{"formula": "interstitial Cl in the subsurface of Si-terminated tetragonal MoSi2(112)", "case": "1.2 Cl atoms/nm², most stable site 2.15 to 4.3 Å deep", "xc": "rev-vdW-DF2", "remark": "metastable, as a structure with a displaced host atom lies over 1 eV lower", "frozen-host frequency of the lowest-lying of the three vibrational modes of the chlorine atom [cm^-1]": 275, "Cl vib. freq. (fixed host, 2nd highest of 3 modes) [cm^-1]": 351, "Cl vibrational frequency (highest of three modes, frozen lattice) [cm^-1]": 460}